| compound | case | theory | remark | bond length O-H [Å] | bond length O-Zn [Å] | bond length O-Sn (to the adsorbate) [Å] | hydrogen-bond length from H to its acceptor (donated to O) [Å] |
|---|---|---|---|---|---|---|---|
| hydroxylated wurtzite ZnO(0001) (5.6 bridging OH/nm²) | surface O atom (bonded to H and Zn, and to Sn of the adsorbate; donating an H bond to O; 0.5 Å above the adsorbate-free surface's top heavy atom) beside the adsorbed product of the step O-Sn(NMe2)3* + H2O → O-Sn(NMe2)2(OH)* + HNMe2 (earlier: Sn(NMe2)4 binds at O-H and loses NMe2 as HNMe2), adsorption density 0.92 nm⁻² | r2SCAN+rVV10 | the slab has an unscreened polarization field; the product may have lower forms | 0.98 | 2.01 | 2.07 | 1.89 |